{"formula": "Ba4TeSeI2", "sg": "No. 10", "xc": "r²SCAN+rVV10", "real relative permittivity (n² − k²) at 633 nm": 0.90, "ε2 at 633 nm": 0.67}
{"formula": "Y2HfPt4Ga3", "sg": "P-4m2", "xc": "DFT-r2SCAN", "ratio of absorption cross-section to particle volume for a small sphere suspended in water at wavelengths of 400 to 700 nm [μm²/μm³]": 20, "ratio of absorption cross-section to particle volume for a small sphere suspended in water at wavelengths of 700 to 1350 nm [μm²/μm³]": 6.6}